Calculated properties

Crystal	Case	Theory	Remark	Result
the reaction CH3N* → CH3* + N* on Al/Cu-terminated η2-CuAl(001) (axes b < c < a)	-	optB88-vdW//rev-vdW-DF2	the same calculation in rev-vdW-DF2 missed its lab check	reaction barrier measured from the adsorbed reactant 1.92 eV
ScBr₃* → ScBr₂* + Br* on Sc-precovered Al/Sc-terminated Al₃Sc(111) (10.3 Sc/nm²)	slab area 1.16 × 10⁻¹⁴ cm² per cell	r2SCAN+rVV10//rev-vdW-DF2	the same calculation in rev-vdW-DF2 missed its lab check on clean surfaces' barriers; may include the slab's own magnetism; an adsorbed state may be short-lived; it may split as it lands	reaction barrier measured from the adsorbed reactant 0.28 eV
dissociation of adsorbed CH₂ into CH* and H* on Al-terminated ZrAl₃(110) (D0₂₃ structure)	-	RPBE//rev-vdW-DF2	-	reaction barrier measured from the adsorbed reactant 1.36 eV
reaction CH3C(C)C(C)CH3* → 2 CH3CC* on Ru/Si-terminated CsCl-type RuSi(110) precovered with 14.4 Si per nm²	slab area 0.97 × 10⁻¹⁴ cm² per cell	rev-vdW-DF2	this method missed its lab check on clean surfaces' barriers; the surface itself rearranges; the layer rearranges into a higher form than its reference, and a lower one may exist; the barrier may be too low, as DFT didn't follow the whole path	reaction barrier measured from the adsorbed reactant 3.40 eV
dissociation of adsorbed MoO₂Cl₂ into adsorbed MoO₂Cl and Cl on I-covered, Si-terminated tetragonal MoSi₂(112) (5.6 I nm⁻²)	slab area 1.24 × 10⁻¹⁴ cm² per cell	rev-vdW-DF2	this method missed its lab check on clean surfaces' barriers; the surface itself rearranges; the layer rearranges into a higher form than its reference, and a lower one may exist; the search may have missed a lower arrangement of the layer; only an estimate, as no saddle converged; further bonds break past the saddle	reaction barrier measured from the adsorbed reactant 0.50 eV; transition-state energy referenced to the vapour-phase reactant -1.18 eV; ΔETS relative to the clean surface (gas-phase reference for both) 1.59 eV
reaction Ru(EtCp)(dmpd)* → Ru(cyclo[C(CH2CH3)CCHCHCH])(dmpd)* + H* on Ru(10-15) precovered with 5.9 NH per nm²	1.69 nm² cell, dmpd: 2,4-dimethylpentadienyl	rev-vdW-DF2	this method missed its lab check on clean surfaces' barriers; the layer rearranges into a higher form than its reference, and a lower one may exist; the search may have missed a lower arrangement of the layer	reaction barrier measured from the adsorbed reactant 0.93 eV; transition-state energy referenced to the vapour-phase reactant -1.11 eV
reaction Cu(CH₃N(CH₃)CH₂C(CH₃)O)* → Cu* + CH₃N(CH₃)CH₂C(CH₃)O* on Al/Cu-terminated θ-CuAl₂(101)	-	RPBE//rev-vdW-DF2	the saddle has no imaginary mode on a rigid slab; the barrier may be too low, as DFT didn't follow the whole path; an earlier saddle may be higher	reaction barrier measured from the adsorbed reactant 0.47 eV
the reaction Hf(N(CH3)2)4* → Hf(N(CH3)2)3* + N(CH3)2* on Si-terminated HfSi(210) (axes b < c < a)	-	optB88-vdW//rev-vdW-DF2	the same calculation in rev-vdW-DF2 missed its lab check	reaction barrier measured from the adsorbed reactant 0.44 eV; transition-state energy referenced to the vapour-phase reactant -2.44 eV
dissociation of Ru(CO)₅* into Ru(CO)₄* and CO* on the Al-terminated RuAl(100) slab precovered by CH₃ at 6.2 per nm²	slab area 1.61 × 10⁻¹⁴ cm² per cell	RPBE//rev-vdW-DF2	the reactant is unbound in this method, so this means little	reaction barrier measured from the adsorbed reactant 1.17 eV
Al(N(CH₃)₂)2(EtCp)(ads) → Al(N(CH₃)₂)2(ads) + EtCp(ads) on IrAl(110) with mixed Al/Ir termination	-	optB88-vdW//rev-vdW-DF2	the same calculation in rev-vdW-DF2 missed its lab check; an adsorbate's ring lies on the surface, and has nearly left its metal	reaction barrier measured from the adsorbed reactant 0.62 eV
the reaction CO* → C* + O* on Hf/N-terminated HfN(100)	-	optB88-vdW//rev-vdW-DF2	the same calculation in rev-vdW-DF2 missed its lab check; the barrier may be too low, as DFT didn't follow the whole path	reaction barrier measured from the adsorbed reactant 0.84 eV; transition-state energy referenced to the vapour-phase reactant -0.38 eV
elementary step Rh(Me-amd)(CO)₂* → Rh(CO)₂* + Me-amd* on the Rh(111) surface	Me-amd: N,N'-dimethylacetamidinate	RPBE//rev-vdW-DF2	a ligand is bound by another atom than usual	reaction barrier measured from the adsorbed reactant 0.38 eV
reaction Ni(dmap)2* → Ni(CH3N(CH3)CHCH(CH3)O)(dmap)* + H* on Ni/Si-terminated NiSi(111) precovered with 1.3 dmap per nm²	1.54 nm² cell, dmap: 1-dimethylamino-2-propoxide	r2SCAN+rVV10//rev-vdW-DF2	the same calculation in rev-vdW-DF2 missed its lab check on clean surfaces' barriers; further bonds break past the saddle	reaction barrier measured from the adsorbed reactant 1.81 eV; transition-state energy referenced to the vapour-phase reactant -2.69 eV
the reaction HCOOH* → CHOH* + O* on Mo(110) precovered with 3.6 PF3 per nm²	1.12 nm² cell	rev-vdW-DF2	this method missed its lab check on clean surfaces' barriers	reaction barrier measured from the adsorbed reactant 0.37 eV; reverse reaction barrier with respect to separately adsorbed products 1.56 eV; ΔETS relative to the clean surface (gas-phase reference for both) -0.16 eV
surface dissociation step C₂H₂(ad) → 2 CH(ad) on iridium(100)	-	optB88-vdW//rev-vdW-DF2	the same calculation in rev-vdW-DF2 missed its lab check	reaction barrier measured from the adsorbed reactant 1.27 eV; transition-state energy referenced to the vapour-phase reactant -2.28 eV
the reaction [CH3][N]1[SiH]2[N]([CH3])[C]12[CH3]* → cyclo[C(CH3)(NCH3)N(CH3)SiH]* on Co(0001)	-	RPBE//rev-vdW-DF2	the path may rise further; it probably has a faster way to split; only an estimate, as no saddle converged; further bonds break past the saddle	reaction barrier measured from the adsorbed reactant 1.89 eV; transition-state energy referenced to the vapour-phase reactant -0.39 eV
surface reaction CHCHCHCHCHO_ads → CHCHCHCHCO_ads + H_ads on single-crystal Pt(111)	-	RPBE//rev-vdW-DF2	-	reaction barrier measured from the adsorbed reactant 0.60 eV
H atom transfer from adsorbed CH₃CH₂CH₂CH to the Al-terminated Ni₂Al₃(101̄1) surface, leaving CH₃CH₂CH₂C*	-	optB88-vdW//rev-vdW-DF2	the same calculation in rev-vdW-DF2 missed its lab check	reaction barrier measured from the adsorbed reactant 1.37 eV
Si₂H₆* → SiH₃SiH₂* + H* on the Ni-terminated (100) surface of δ-Ni₂Si (b < a < c setting) with 5.7 CO/nm² preadsorbed	slab area 1.05 × 10⁻¹⁴ cm² per cell	RPBE//rev-vdW-DF2	an adsorbate has partly split; it may split as it lands	reaction barrier measured from the adsorbed reactant 0.16 eV
the reaction WOF4* → WF4* + O* on Si-terminated tetragonal WSi2(112) precovered with 18.5 W per nm²	1.24 nm² cell	r2SCAN+rVV10//rev-vdW-DF2	the same calculation in rev-vdW-DF2 missed its lab check on clean surfaces' barriers; an adsorbed state may be short-lived; it may split as it lands; the barrier may be too high, as the path starts above the reactants' lowest state; the surface itself rearranges; the layer is metastable; further bonds break past the saddle	reaction barrier measured from the adsorbed reactant 1.06 eV
surface dissociation step CH₃CC* + * → CH₂CC* + H* on Si/Ti-terminated Ti₅Si₃(0001)	-	rev-vdW-DF2	this method missed its lab check; the program warned about an electronic state	reaction barrier measured from the adsorbed reactant 1.43 eV
surface reaction AlI₃(ads) → AlI₂(ads) + I(ads) on Al/Rh-terminated RhAl(110) initially covered with 5.9 Cl adatoms per nm²	slab area 1.01 × 10⁻¹⁴ cm² per cell	RPBE//rev-vdW-DF2	an adsorbate has partly split; a ligand has nearly left the adsorbed molecule; the saddle has no imaginary mode on a rigid slab	reaction barrier measured from the adsorbed reactant 0.38 eV
SiBrN(CH₃)₂_ad → N(CH₃)₂_ad + SiBr_ad on ZrSi₂(021) (Si-term., c < a < b)	-	optB88-vdW//rev-vdW-DF2	the same calculation in rev-vdW-DF2 missed its lab check	reaction barrier measured from the adsorbed reactant 0.45 eV
reaction Si2H6* → 2 SiH3* on Si-terminated CoSi2(111) precovered with 3.4 (EtCp) per nm²	slab area 1.49 × 10⁻¹⁴ cm² per cell	RPBE//rev-vdW-DF2	the layer has a lower arrangement that the search missed; DFT didn't follow the whole path; the reactant is unbound in this method, so this means little	reaction barrier measured from the adsorbed reactant 3.16 eV
breakup of surface-bound SiClI₂ into an adsorbed SiClI fragment and one iodine adatom on the scandium/silicon-terminated (010) face of ScSi (c the shortest axis, b the longest)	-	RPBE//rev-vdW-DF2	further bonds break past the saddle	reaction barrier measured from the adsorbed reactant 0.06 eV
reaction Si3H8* → SiH3SiHSiH3* + H* on Si-terminated IrSi(011) (axes b < a < c) precovered with 4.4 PF3 per nm²	slab area 1.57 × 10⁻¹⁴ cm² per cell	RPBE//rev-vdW-DF2	the reactant is unbound in this method, so this means little	reaction barrier measured from the adsorbed reactant 2.43 eV
decomposition of SiH₃Cl* to SiH₂Cl* + H* over Co/Si-terminated CoSi(100) in the presence of coadsorbed CH₂CHCH₂ (3.4 nm⁻²)	slab area 1.17 × 10⁻¹⁴ cm² per cell	r2SCAN+rVV10//rev-vdW-DF2	the same calculation in rev-vdW-DF2 missed its lab check on clean surfaces' barriers; the layer rearranges into a higher form than its reference, and a lower one may exist; it may split as it lands; the slab's lower magnetic state isn't used	reaction barrier measured from the adsorbed reactant 0.17 eV
reaction Ti(CH₃)Cl₃* → TiCl₃* + CH₃* on Al-terminated Al₃Ti(110) whose surface already holds 7.1 CH₃ per nm²	slab area 1.4 × 10⁻¹⁴ cm² per cell	RPBE//rev-vdW-DF2	an adsorbed state may be short-lived; the layer has a lower arrangement that the search missed; the saddle has no imaginary mode on a rigid slab; the program warned about an electronic state; the search may have missed a lower arrangement of the layer; the layer is metastable; a lower path may have been missed; the reactant is unbound in this method, so this means little	reaction barrier measured from the adsorbed reactant 2.08 eV
reaction Al(CH₃)₂Cl* → Al(CH₃)Cl* + CH₃* on Al/Ni-terminated NiAl(110) precovered with 2.4 acac per nm²	1.64 nm² cell, acac: acetylacetonate	optB88-vdW//rev-vdW-DF2	the same calculation in rev-vdW-DF2 missed its lab check on clean surfaces' barriers; the saddle has no imaginary mode on a rigid slab	reaction barrier measured from the adsorbed reactant 0.56 eV; transition-state energy referenced to the vapour-phase reactant -0.69 eV
SiCl₄(ads) → SiCl₃(ads) + Cl(ads) on TaSi₂(101̄2) (Si termination, Si precoverage 11.8 nm⁻²)	slab area 1.53 × 10⁻¹⁴ cm² per cell	r2SCAN+rVV10//rev-vdW-DF2	the same calculation in rev-vdW-DF2 missed its lab check on clean surfaces' barriers; DFT didn't follow the whole path	reaction barrier measured from the adsorbed reactant 0.67 eV; transition-state energy referenced to the vapour-phase reactant 0.19 eV
reaction TaCp(NH)(CO)* → TaCp(NH)* + CO* on N-terminated ε-TaN(10-11)	-	r2SCAN+rVV10//rev-vdW-DF2	the same calculation in rev-vdW-DF2 missed its lab check	reaction barrier measured from the adsorbed reactant 1.27 eV
the reaction TaCl5* → TaCl4* + Cl* on Al-terminated Al3Ta(110) precovered with 3.6 CH3CH(CH2)CH3 per nm²	1.4 nm² cell	RPBE//rev-vdW-DF2	the layer rearranges into a higher form than its reference, and a lower one may exist; the reactant is unbound in this method, so this means little	reaction barrier measured from the adsorbed reactant 0.31 eV